DFT results

Within vdW-DF-C09, orthorhombic IrW₃O₈ (Immm, no. 71) (remark: doubtful: it includes the strain energy of another functional's geometry) is found to have a ΔEf of -1.84 eV/atom.